Computed values

| crystal | space group | case | functional | remark | result | lab value |
|---|---|---|---|---|---|---|
| ZrNbCN | R3m | B_C, 25% B-doped | DFT (PBEsol) | - | lattice constant a 3.198 Å; lattice constant c 15.75 Å; mean distance from the doped site to its 6 nearest neighbours 2.271 Å; change in volume per atom 1.216 % | - |
| TiMoN | I41md | (110) surface, 4.4 Å film | DFT (PBEsol) | - | mean distance to the nearest neighbour 1.949 Å; distance between the film's outermost nuclei 2.961 Å; shortest distance between two atoms 1.874 Å | - |
| hcp ruthenium metal | - | (0001) face, film thickness 12.9 Å | DFT (PBE) | - | surface energy 2.60 J/m² | - |
| Li2TaNbO6 | Amm2 | (010) surface, 13.1 Å film | DFT (PBE) | - | computed smallest direct gap 3.318 eV | - |
| MoSi2C3 | Imm2 | (010) face, film thickness 14.4 Å | DFT (r2SCAN) | doubtful: it includes the strain energy of another functional's geometry | surface energy 1.73 J/m² | - |
| HfVTe4 | P2/m | - | rev-vdW-DF2 | - | density of states within about 0.2 eV of the Fermi level 0.548 states/eV per atom; spin polarisation near the Fermi level 62.67 %; largest spin moment on one atom 1.439 μB | - |
| rock-salt ZnO | Fm-3m | (001) surface, 6.4 Å film | vdW-DF-cx | - | computed band gap 0.99 eV | bulk ZnO (hexagonal, P63mc): band gap 3.35 eV |
| titanium monocarbide (TiC) | - | (001)-oriented film, t ≈ 11 Å, outermost Ti atoms replaced with V | DFT (PBE) | - | work function 4.21 eV | - |
| C54 titanium disilicide | Fddd | (010) face, film thickness 10.3 Å | DFT (PBEsol) | - | density of states within about 0.2 eV of the Fermi level 0.547 states/eV per atom | - |
| beta-BiI | C2/m | neutral Bi vacancy (5-fold site), 24-atom cell, Bi-rich | PBE+D3(BJ) | doubtful | defect formation energy 1.12 eV | - |
| ordered Sn0.5Ge0.5S | Pmc21 | two-dimensional crystal, 2L | DFT (PBEsol) | doubtful | electron affinity 4.06 eV | - |
| Ti3W3C5 | Cm | neutral V_C (site 2 of 3), pure-element reservoirs, 33-atom supercell | DFT (LDA) | doubtful: it includes the strain energy of another functional's geometry | defect formation energy 1.27 eV | - |
| ordered InSe0.5S0.5 | - | two-dimensional crystal | DFT (PBEsol) | doubtful | electron affinity 4.43 eV | - |
| ReMoO6 | P4mm | F_O (next to 2 Re), 16.7% F-doped | DFT (PBEsol) | - | lattice constant a 5.336 Å; lattice constant c 3.877 Å; mean distance from the doped site to its 2 nearest neighbours 1.939 Å; change in volume per atom 2.243 % | - |
| SrAg2 | Imma | - | DFT (PBEsol) | - | density of states within about 0.4 eV of the Fermi level 0.374 states/eV per atom | - |
| CoTa2O6 | P42/mnm | - | hybrid DFT (HSE06) | - | largest spin moment on one atom 2.728 μB | - |
| MgSbSe3 | R-3 | - | PET-MAD-S 1.6+D3(BJ) (machine-learned potential) | - | bulk modulus 34 GPa | - |
| half-Heusler TiFeSb | - | - | BLYP | - | net moment 0.32 μB per atom | - |
| Hf4Zr3Sn | Pmm2 | neutral Zr vacancy (site 1 of 3), 32-atom cell | DFT (PBEsol) | - | density of states within about 0.4 eV of the Fermi level 1.030 states/eV per atom | - |
| ordered Si0.5Ge0.25Sn0.25 | R3m | (11-20) face, H-terminated 6.1 Å slab | DFT (PBEsol) | - | computed band gap 1.34 eV | - |
| HfSnSi2O8 | I-4 | - | MACE-MPA-0 (machine-learned potential) | - | volume 10.0 Å³ per atom | - |
| InBPAs | P3m1 | (11-20) face, film thickness 3.7 Å | vdW-DF-C09 | - | ionization potential 5.37 eV | - |
| CoNiSi4 | R-3m | (11-20) face, film thickness 5.7 Å | rev-vdW-DF2 | - | density of states within about 0.2 eV of the Fermi level 0.582 states/eV per atom | - |
| Ga2SeS | P3m1 | sheet, 3 layers | PBE+D3(BJ) | doubtful | ionization potential 5.90 eV | - |